DFT results

[B2GP-PLYP-D3(BJ)//ωB97X-D3(BJ)] gas-phase dissociative ionization e⁻ + SiMe3(NEt2) → SiMe3 + NEt2⁺ (rearranged) + 2 e⁻ (remark: not checked against measurements): thermochemical onset at 0 K = 9.09 eV